Simulation summary

rev-vdW-DF2 gives an ordered monolayer of the sulfonic acid C18H38O3S (R-SO3H → RSO3* + ½ H2, R = octadecyl) on (100) face of bare copper (remark: not checked against measurements; a small difference, which magnifies errors) an energy change per molecule added on taking the packing density from 3.94 to 4.51 per nm² (negative if energy is released) of -3.4 eV and an energy change per molecule added on taking the packing density from 4.51 to 5.26 per nm² (negative if energy is released) of -2.1 eV.

optB88-vdW on rev-vdW-DF2 geometries predicts that an ordered monolayer of the phosphonic acid C10H6F17O3P (R-PO(OH)2 → RPO3H* + ½ H2, R = 1H,1H,2H,2H-perfluorodecyl) on (110) face of bare tantalum (remark: not checked against measurements; a small difference, which magnifies errors) has an energy change per molecule added on taking the packing density from 2.61 to 3.26 per nm² (negative if energy is released) of -3.6 eV and an energy change per molecule added on taking the packing density from 3.26 to 3.72 per nm² (negative if energy is released) of -4.7 eV.

optB88-vdW on rev-vdW-DF2 geometries predicts that an ordered monolayer of the amine C8H19N (R-NH2 → RNH2*, R = octyl) on bare W(110) (remark: not checked against measurements; a small difference, which magnifies errors) has an energy change per molecule added on taking the packing density from 3.54 to 4.04 per nm² (negative if energy is released) of -1.4 eV and an energy change per molecule added on taking the packing density from 4.04 to 4.72 per nm² (negative if energy is released) of -1.8 eV.

r²SCAN+rVV10 predicts that an inhibitor layer of isopropanol (bound by iPrOH → C3H7O* + ½ H2) on bare molybdenum(110) (supercell area of 1.54 nm²) (remark: this method missed its lab check on layers' densities and losses) has a reaction energy per newly adsorbed molecule as the surface density rises from 0 to 0.7 molecules/nm² of -2.12 eV, a reaction energy per newly adsorbed molecule as the surface density rises from 0.7 to 1.3 molecules/nm² of -2.11 eV, a reaction energy per newly adsorbed molecule as the surface density rises from 1.3 to 2 molecules/nm² of -2.04 eV, a reaction energy per newly adsorbed molecule as the surface density rises from 2 to 2.6 molecules/nm² of -1.96 eV and a reaction energy per newly adsorbed molecule as the surface density rises from 2.6 to 3.3 molecules/nm² of -1.66 eV.

BEEF-vdW on rev-vdW-DF2 geometries predicts that an ordered monolayer of the aminosilane C22H49NSi (O-H* + R-SiMe2(NMe2) → O-SiMe2R* + HNMe2, R = octadecyl) on OH-terminated α-Al$_2$O$_3$(0001) with a bridging OH density of 15.3 nm⁻² (remark: not checked against measurements; a small difference, which magnifies errors) has an energy change per molecule added on taking the packing density from 2.04 to 2.56 per nm² (negative if energy is released) of -1.1 eV and an energy change per molecule added on taking the packing density from 2.56 to 3.41 per nm² (negative if energy is released) of 3.4 eV.

r²SCAN+rVV10 on rev-vdW-DF2 geometries predicts that an ordered monolayer of the carboxylic acid C9H18O2 (R-COOH → RCOO* + ½ H2, R = octyl) on bare Co(0001) (remark: not checked against measurements; a small difference, which magnifies errors) has an energy change per molecule added on taking the packing density from 3.81 to 4.76 per nm² (negative if energy is released) of -1.7 eV and an energy change per molecule added on taking the packing density from 4.76 to 5.44 per nm² (negative if energy is released) of -1.5 eV.

rev-vdW-DF2 predicts that an ordered monolayer of the carboxylic acid C13H26O2 (R-COOH → RCOO* + ½ H2, R = dodecyl) on (111) face of bare silver (remark: not checked against measurements; a small difference, which magnifies errors) has an energy change per molecule added on taking the packing density from 3.97 to 4.63 per nm² (negative if energy is released) of -0.9 eV and an energy change per molecule added on taking the packing density from 4.63 to 5.56 per nm² (negative if energy is released) of -1.6 eV.

rev-vdW-DF2 gives an ordered monolayer of the amine C8H19N (R-NH2 → RNH2*, R = octyl) on pristine m-WO$_3$(001) (remark: not checked against measurements; a small difference, which magnifies errors) an energy change per molecule added on taking the packing density from 1.84 to 3.69 per nm² (negative if energy is released) of -2.1 eV.

r²SCAN+rVV10 gives an inhibitor layer of (diethylamino)trimethylsilane (bound by SiMe3(NEt2) + H* → SiC3H9* + C4H11N) on methylated a-SiO$_2$ representing SiOCH, with surface densities of 2.8 nm⁻² for Si-CH$_3$ and 1.4 nm⁻² for OH (supercell area of 1.45 nm²) (remark: this method missed its lab check on layers' densities and losses; another form might fill its gaps; one patch of a glass that a learned potential made; the slab may have a lower form) a reaction energy per newly adsorbed molecule as the surface density rises from 0 to 0.7 molecules/nm² of -1.06 eV and a reaction energy per newly adsorbed molecule as the surface density rises from 0.7 to 1.4 molecules/nm² of 0.17 eV.

optB88-vdW on rev-vdW-DF2 geometries gives an ordered monolayer of the carboxylic acid C5H10O2 (R-COOH → RCOO* + ½ H2, R = butyl) on (0001) face of bare ruthenium (remark: not checked against measurements; a small difference, which magnifies errors) an energy change per molecule added on taking the packing density from 3.97 to 4.54 per nm² (negative if energy is released) of -2.9 eV and an energy change per molecule added on taking the packing density from 4.54 to 5.29 per nm² (negative if energy is released) of -0.9 eV.

r²SCAN+rVV10 gives an inhibitor layer of butyl(dimethylamino)dimethylsilane (bound by SiMe2(nBu)(NMe2) + H* → SiC6H15* + C2H7N) on a-HfO$_2$ (6.7 OH/nm²) (supercell area of 1.19 nm²) (remark: this method missed its lab check on layers' densities and losses; one patch of a glass that a learned potential made) a reaction energy per newly adsorbed molecule as the surface density rises from 0 to 0.8 molecules/nm² of -1.43 eV, a reaction energy per newly adsorbed molecule as the surface density rises from 0.8 to 1.7 molecules/nm² of -1.18 eV, a reaction energy per newly adsorbed molecule as the surface density rises from 1.7 to 2.5 molecules/nm² of -0.94 eV and a reaction energy per newly adsorbed molecule as the surface density rises from 2.5 to 3.3 molecules/nm² of -0.34 eV.

RPBE//r²SCAN+rVV10 gives an inhibitor layer of pentanenitrile (bound by BuCN → C5H8N* + ½ H2) on clean TiN(100) surface (supercell area of 1.78 nm²) (remark: r2SCAN+rVV10 missed its lab check on layers' densities and losses) a reaction energy per newly adsorbed molecule as the surface density rises from 0 to 0.6 molecules/nm² of 0.27 eV, a reaction energy per newly adsorbed molecule as the surface density rises from 0.6 to 1.1 molecules/nm² of 0.17 eV, a reaction energy per newly adsorbed molecule as the surface density rises from 1.1 to 1.7 molecules/nm² of 0.40 eV, a reaction energy per newly adsorbed molecule as the surface density rises from 1.7 to 2.2 molecules/nm² of 0.43 eV, a reaction energy per newly adsorbed molecule as the surface density rises from 2.2 to 2.8 molecules/nm² of 0.47 eV and a reaction energy per newly adsorbed molecule as the surface density rises from 2.8 to 3.4 molecules/nm² of 0.96 eV.

rev-vdW-DF2 predicts that an ordered monolayer of the carboxylic acid C19H38O2 (R-COOH → RCOO* + H*, R = octadecyl, H* on a surface anion) on clean (101) facet of anatase-phase TiO$_2$ (remark: not checked against measurements; a small difference, which magnifies errors) has an energy change per molecule added on taking the packing density from 2.58 to 3.45 per nm² (negative if energy is released) of -2.8 eV and an energy change per molecule added on taking the packing density from 3.45 to 5.17 per nm² (negative if energy is released) of -2.6 eV.

HSE06-D3(BJ)//r²SCAN+rVV10 predicts that an inhibitor layer of butanal (bound by butanal + H* → C4H9O*) on Si(100)-(2×1), with one H on each dimer atom (1.18 nm² cell) (remark: r2SCAN+rVV10 missed its lab check on layers' densities and losses; this layer may not form) has a reaction energy per newly adsorbed molecule as the surface density rises from 5.1 to 5.9 molecules/nm² of -1.69 eV and a reaction energy per newly adsorbed molecule as the surface density rises from 5.9 to 6.8 molecules/nm² of -1.36 eV.

rev-vdW-DF2 predicts that an ordered monolayer of the carboxylic acid C19H38O2 (R-COOH → RCOO* + H*, R = octadecyl, H* on a surface anion) on pristine Cu$_2$O(111) (remark: not checked against measurements; a non-stoichiometric surface may be more stable; a small difference, which magnifies errors; at one density or more, not every molecule is bonded to the surface; at one density or more, protons moved, so the layer isn't quite the equation's product; at one density or more, includes a rearrangement of the surface) has an energy change per molecule added on taking the packing density from 3.23 to 4.84 per nm² (negative if energy is released) of -2.5 eV.

optB88-vdW on rev-vdW-DF2 geometries predicts that an ordered monolayer of the silanetriol C18H40O3Si (O-H* + R-Si(OH)3 → O-Si(OH)2R* + H2O, R = octadecyl) on 4H-SiC(0001), with one OH on each top Si atom (remark: not checked against measurements; on the hexagonally stacked one of this polytype's two terraces; the silanes aren't cross-linked; a small difference, which magnifies errors; at one density or more, a proton has passed between the heads, so the equation gives their average form) has an energy change per molecule added on taking the packing density from 3.49 to 4.07 per nm² (negative if energy is released) of -2.8 eV.

optB88-vdW on rev-vdW-DF2 geometries gives an ordered monolayer of the thiol C12H26S (R-SH → RS* + H*, R = dodecyl, H* on a surface anion) on bare wurtzite ZnO(10-10) (remark: not checked against measurements; a small difference, which magnifies errors) an energy change per molecule added on taking the packing density from 2.98 to 3.98 per nm² (negative if energy is released) of -3.0 eV and an energy change per molecule added on taking the packing density from 3.98 to 4.47 per nm² (negative if energy is released) of -2.7 eV.

r²SCAN+rVV10 gives an inhibitor layer of 1,2-ethanedithiol (bound by ethanedithiol + NH2* → C2H5S2* + NH3) on amorphous Si$_3$N$_4$, surface groups: 4.3 NH$_2$/nm² + 4.3 NH/nm² (supercell area of 1.16 nm²) (remark: this method missed its lab check on layers' densities and losses; one patch of a glass that a learned potential made; the slab has a lower form; this layer may not form) a reaction energy per newly adsorbed molecule as the surface density rises from 0 to 0.9 molecules/nm² of -0.49 eV, a reaction energy per newly adsorbed molecule as the surface density rises from 0.9 to 1.7 molecules/nm² of -0.35 eV, a reaction energy per newly adsorbed molecule as the surface density rises from 1.7 to 2.6 molecules/nm² of -0.39 eV, a reaction energy per newly adsorbed molecule as the surface density rises from 2.6 to 3.4 molecules/nm² of 0.06 eV and a reaction energy per newly adsorbed molecule as the surface density rises from 3.4 to 4.3 molecules/nm² of 0.30 eV.